First-principles data

We ran vdW-DF2 on VMo3 (Fm-3m) and found that its formation energy is -0.09 eV per atom.